Task: estimate the PBEsol result for F-site S in a sheet of AcFBrI (1 out of 9) (remark: doubtful).
Answer: ionisation energy 6.19 eV

Q: What does TM give for neutral interstitial Al in Al₂Pt₃La [No. 191] (36-atom supercell, elemental reference states) (remark: doubtful: it includes the strain energy of another functional's geometry)?
A: The E_f is 1.36 eV.

Q: What does r²SCAN+D3(BJ) give for the (010) surface plane of In₅Ag [No. 65] (slab thickness = 6.5 Å)?
A: The calculated bandgap energy is 0.00 eV.

Task: estimate the HSE06 result for the (101) surface of RhSn2 [I4/mcm] (10.6 Å film).
Answer: calculated bandgap energy 0.00 eV
As measured, bulk RhSn2 (C16, I4/mcm) has a band gap of 0 eV (a metal, no gap).

Q: What does vdW-DF-C09 give for a neutral N interstitial in Sc4GeSe3 [I4/mmm] (32-atom cell)?
A: The D(E) averaged from about 0.4 eV below to about 0.4 eV above EF is 0.382 states/eV per atom.

Task: estimate the PBEsol result for Ru-site Se in Ru₂Ca₂O₇ [No. 141] (1 out of 8).
Answer: D(E) averaged from about 0.4 eV below to about 0.4 eV above EF 0.589 states/eV per atom

Task: estimate the r²SCAN+rVV10 result for the (11-20) surface plane of BaSbAsO₆ [No. 149] (slab thickness = 5.1 Å).
Answer: ionisation energy 7.39 eV

Task: estimate the PBEsol result for PdRh₄ [No. 71].
Answer: volume 13.7 Å^3/atom

Task: estimate the HSE06+D3(BJ) result for Si-site Nb in CdI2-type SiS₂ (x_Nb = 11.1%) (remark: doubtful: the cells may differ in a second way, such as a distortion that only some of them made, so their differences needn't come from the stated change).
Answer: calculated widest band gap in the vicinity of the Fermi level 0.873 eV and calculated HOMO-LUMO gap 0.149 eV

Task: estimate the HSEsol result for the (010) surface of HfZr3N2 [Amm2] (11.4 Å film).
Answer: workfunction 3.38 eV

Q: What does r2SCAN give for Cd₃SSeTe [No. 186]?
A: The volume is 29.7 Å^3/atom.

Q: What does vdW-DF3-opt1 give for ZnRu₅Ta₄ [No. 123] (remark: doubtful: it includes the strain energy of another functional's geometry)?
A: The ΔEf is -0.34 eV/atom.

Task: estimate the HSEsol result for the (100) surface plane of RuCaBN [No. 129] (slab thickness = 5.4 Å) (remark: doubtful: it includes the strain energy of another functional's geometry).
Answer: surface energy per unit area 1.81 J m⁻²

Task: estimate the MACE-MPA-0 (machine-learned potential) result for Al₂CuCo₂ [No. 139] (remark: doubtful: it relaxed to a cell whose proportions differ from the given one's by over 8%).
Answer: incompressibility 154 GPa

Task: estimate the vdW-DF2 result for a neutral Ru-on-Ta antisite in Hf3TaRu2 [P4/mmm] (24-atom cell, from the pure elements) (remark: doubtful: it includes the strain energy of another functional's geometry).
Answer: E_f -1.51 eV

Q: What does PBEsol give for Hg₃Zn₃Cd₂S₆Se₂ [No. 1]?
A: The electron band mass is 0.06 m_e.